| formula | case | method | remark | total electron-impact ionization cross section at 12 eV [Å²] | total electron-impact ionization cross section at 15 eV [Å²] | total electron-impact ionization cross section at 20 eV [Å²] | total electron-impact ionization cross section at 30 eV [Å²] | total electron-impact ionization cross section at 50 eV [Å²] | total electron-impact ionization cross section at 70 eV [Å²] |
|---|---|---|---|---|---|---|---|---|---|
| gaseous Rh(O2CH)3 | name: tris(formato)rhodium | binary-encounter-Bethe (BEB) theory on G0W0 levels//ωB97X-D3(BJ) | not checked against measurements | 0.359 | 2.08 | 5.80 | 12.1 | 18.2 | 20.3 |
| gaseous GeHMe3 | name: trimethylgermane | binary-encounter-Bethe (BEB) theory on G0W0 levels//ωB97X-D3(BJ) | not checked against measurements | 0.427 | 1.87 | 5.31 | 9.99 | 13.4 | 13.8 |
| gaseous TiCl4(OMe2) | name: tetrachloro(dimethyl ether)titanium | binary-encounter-Bethe (BEB) theory on G0W0 levels//ωB97X-D3(BJ) | not checked against measurements | 0.353 | 3.34 | 9.17 | 17.2 | 23.6 | 25.0 |
| gaseous ZrHCl3 | name: trichlorohydridozirconium | binary-encounter-Bethe (BEB) theory on G0W0 levels//ωB97X-D3(BJ) | not checked against measurements | 0.0474 | 1.95 | 5.80 | 10.5 | 14.1 | 14.7 |
| gaseous ZnMe(OAc) | name: (acetato)(methyl)zinc | binary-encounter-Bethe (BEB) theory on G0W0 levels//ωB97X-D3(BJ) | not checked against measurements | 0.288 | 1.32 | 3.88 | 7.97 | 11.9 | 13.1 |
| gaseous NiI2 | name: nickel diiodide | binary-encounter-Bethe (BEB) theory on G0W0 levels//ωB97X-D3(BJ) | not checked against measurements | 1.36 | 3.89 | 7.17 | 11.0 | 13.4 | 13.5 |
| gaseous GeMe3(NCO) | name: (isocyanato)trimethylgermane | binary-encounter-Bethe (BEB) theory on G0W0 levels//ωB97X-D3(BJ) | not checked against measurements | 0.366 | 1.68 | 5.62 | 11.4 | 16.2 | 17.3 |